Compound & Symmetry & Functional & Remark & Formation energy [eV atom⁻¹] \\
\hline
C2 Nb3 P2 V1 & P3m1 & DFT-r2SCAN & - & -0.87 \\
C4 Hf1 Si1 Ta2 & P3m1 & SCAN & doubtful: it includes the strain energy of another functional's geometry & -0.11 \\
In4PAsSb2 & I-42m & PBEsol+D3(BJ) & doubtful: it includes the strain energy of another functional's geometry & -0.02 \\
ordered In$_{0.4}$Ga$_{0.4}$Al$_{0.2}$Sb & R3m & DFT-HSE06 & - & -0.23 \\